DFT results

We ran SevenNet-l3i5 (machine-learned potential) on Vac_O^× (site 3 of 5) in coesite (SiO2) (oxygen-rich, 24 atoms/cell) and found that its formation energy E_f is 6.5 eV.
We ran PBEsol+D3(BJ) on In_Te^× (next to 3 Ga) in Ga1 In3 Se2 Te2 (P3m1) (pure-element reservoirs, 32-atom supercell) (remark: doubtful: it includes the strain energy of another functional's geometry) and found that its formation energy E_f is 2.0 eV.